Simulation summary

- wurtzite AlN (P6_3mc), Ga atom occupying an Al lattice site adjacent to an Al vacancy, charge 0, spin 3/2, about Cs symmetry, nucleus: Al with 4 N at 1.86 to 1.89 Å, 1.86 Å from the atom with the most spin, mean of 2 alike, the higher in isotropic coupling's size of 2 such: PBEsol on HSE06 geometries (remark: the isotropic part lacks core polarization) isotropic component of the aluminum-27 hyperfine interaction -7.31 MHz, ²⁷Al anisotropic hyperfine constant b (A∥ = a + 2b) 0.37 MHz
- GeSi3 (P-4m2), Fe on Si's site, an ordered alloy, on the 2g site with 2 Si + 2 Ge neighbours at a mean 2.38 Å: DD-RSH-CAM (remark: this method missed its lab check on levels) classical electron capture barrier for charge state 0 0.49 eV
- 2×1-reconstructed Si0.5Ge0.5(100) with one H on each dimer atom, modified by adding O at 1.6 per nm², recoil ejection of SiH from the surface, centre-of-mass kick of 11.69 eV on SiH along the outward normal, anchored by 2 Si-Ge and 1 Si-O bonds, Si lying 1.36 Å under the highest atom, 1.22 nm² cell, 0 K, one trajectory: r2SCAN molecular dynamics kinetic energy of SiH along the surface normal at t = 73.93 fs 0.99 eV, kinetic energy of SiH along the surface normal at t = 94.84 fs 0.83 eV
- bare cubic TaN(100), distorted, Si atom (bonded to 3 Cl, and to Ta of the surface) of intact adsorbed Si2Cl6, coverage 0.65 per nm²: r2SCAN ΔSCF on r2SCAN+rVV10 geometries (remark: its lab check passed, but had no case like this; the thin slab distorts; the surface is metastable, as it has a lower form; partly dissociated, with a bond stretched by over 18%; the slab is probably too thin, so it may be 0.4 eV off) BE(Si 2p3/2) relative to the Fermi edge with single-line experimental calibration 102.02 eV
- amorphous ZrO2 on amorphous Al2O3, O atom (bonded to 1 Al at 1.76 Å and 2 Zr at 2.00 to 2.39 Å; 2.1 Å from the defect's centre; 0.4 Å into the amorphous ZrO2 from the interface) at an O vacancy (charge +1; spin moment 1 μB; 0.5 Å into the amorphous Al2O3 from the interface) in a stack: r2SCAN ΔSCF on HSE06 geometries (remark: atoms' shifts narrowly missed their lab check; one small model of the interface; the mean of any spin-split line) change in the same atom's O 1s binding energy on introducing the defect 0.28 eV
- bilayer of PtSSe (Se-Pt-S from the bottom) on H-MoTe2 in AbA BaC stacking, stacking sequence read from the bottom up, capital letters denote anions, lattice-matched by strain: LDA (remark: not checked against measurements) E_v vs. top-surface vacuum level -5.984 eV, CB edge position vs. top vacuum level -5.120 eV
- gaseous TaH2F2, name: difluorodihydridotantalum: G0W0@ωB97X-D3(BJ)//ωB97X-D3(BJ) (remark: not checked against measurements) negative of the energy of occupied level 1 relative to vacuum, counted from the highest, degenerate levels grouped 8.1 eV, negative of the energy of occupied level 2 relative to vacuum, counted from the highest, degenerate levels grouped 11.7 eV, negative of the energy of occupied level 3 relative to vacuum, counted from the highest, degenerate levels grouped 12.2 eV, negative of the energy of occupied level 4 relative to vacuum, counted from the highest, degenerate levels grouped 12.6 eV, negative of the energy of occupied level 5 relative to vacuum, counted from the highest, degenerate levels grouped 15.8 eV, negative of the energy of occupied level 6 relative to vacuum, counted from the highest, degenerate levels grouped 16.3 eV
- BN (F-43m), C on B's site next to O on N's site, in its lowest form at each charge: HSE (remark: not checked against measurements) relaxation volume of the defect with charge -1, electron chemical potential at the VBM 6.0 Å³, relaxation volume in charge state -1 with the Fermi level at the conduction band minimum 5.5 Å³, lowest (most negative or least positive) strain derivative of the formation energy among defect orientations, (001) biaxial tension, charge state -1, Fermi level at the valence band maximum -341 meV/%, max. slope of formation energy vs. (001) biaxial tensile strain across orientational variants of the defect, q = -1, E_F = VBM -27 meV/%, lowest slope of formation energy vs. tensile strain among defect orientations, uniaxial stress along [110], charge -1, Fermi level at the valence band maximum -245 meV/%, maximum strain derivative of the defect formation energy over orientations, uniaxial tension along [110], charge state -1, Fermi level at the VBM 72 meV/%
- the reaction RuCl(CO)3* + AlH3Cl* → RuHCl(CO)3* + AlH2Cl* on Al/Ru-terminated RuAl(110): RPBE//rev-vdW-DF2 (remark: this method puts whole depositions too far uphill) reaction energy relative to isolated adsorbed species, without coadsorbate interactions -0.52 eV
- reaction Hf(MeCp)* → Hf* + (MeCp)* on Si-terminated HfSi(210) (axes b < c < a): r2SCAN+rVV10//rev-vdW-DF2 (remark: the same calculation in rev-vdW-DF2 missed its lab check; a much lower path may exist) forward activation barrier from the adsorbed reactant 2.29 eV
- low-cristobalite SiO2(101) (single-silanol coverage: 4.9 nm⁻²), band of the rock of CH3 bonded to Si (mixed with the antisymmetric Si-C stretch of CH3 bonded to Si; the 3rd highest in wavenumber of 3 such; 2 modes per cell) at the reacting site before the step O-SiMe3* + ZrCl4 → O-ZrCl3* + SiMe3Cl (earlier: SiMe3(NMe2) binds at O-H and loses NMe2 as HNMe2), A_cell = 1.6 nm²: rev-vdW-DF2 (remark: such values missed their lab check in r2SCAN+rVV10; less sure, as it couples to atoms that were held) intensity-weighted band centre (harmonic) 659 cm-1
- β-Si3N4(0001) surface with 6.0 NH2/nm² and 6.0 NH/nm², reaction N-H* + N-Ti(OiPr)3* → (N)2Ti(OiPr)2* + iPrOH (later ligand exchange; following N-H* + Ti(OiPr)4 → N-Ti(OiPr)3* + iPrOH; the grafted Ti is bonded to one NH of the surface), lateral cell size 1.50 nm²: r2SCAN+rVV10 (remark: may be largely strain) d(Ti–N) of the new bond in the product 2.01 Å